compound	symmetry	theory	remark	magnetization M [μ_B/atom]
MnTi16Sn3O40	P1	DFT-r2SCAN	the magnetic order is undecided	0.1